Simulation summary

- amorphous HfO2 with 6.7 OH/nm², reaction Hf(NMe2)4 → HfC8H24N4(H)* (in which the surface's O-H bond parts, with what it took from the surface in brackets; Hf(NMe2)4 = tetrakis(dimethylamido)hafnium) at a full inhibitor layer of dichlorodimethylsilane (bound by SiMe2Cl2 + H* → SiC2H6Cl* + HCl; 3.3 per nm²), less one molecule per cell,, 1.19 nm² cell: optB88-vdW//r2SCAN+rVV10 (remark: not checked against measurements; a product has no bond to the surface, and might desorb; one patch of a glass that a learned potential made) reaction energy (from the separated reactants to the adsorbed products) -0.86 eV